cubic AlIrNiTa (F-43m) / r2SCAN / V/N 14 Å³ per atom
rhombohedral AlZn2RhY4 (R-3m) / r2SCAN / V/N 22 Å³ per atom